Crystal  Space group  System  Functional  Net p spin on the atom (in its PAW sphere) [electrons]
monoclinic HfO2  P21/c  Sn on Hf's site next to a vacancy of O, charge -1, spin 1/2, on the O site with 3 Hf at a mean 2.08 Å, about C1 symmetry, nucleus: O with 3 Hf at 2.07 to 2.18 Å, 2.53 Å from the atom with the most spin  HSE06  0.011
alpha-quartz SiO2  P3221  Mg on Si's site next to interstitial F, charge -2, spin 1/2, about C1 symmetry, nucleus: O with 2 Si at 1.59 to 1.69 Å, 2.34 Å from the atom with the most spin  HSE06  0.045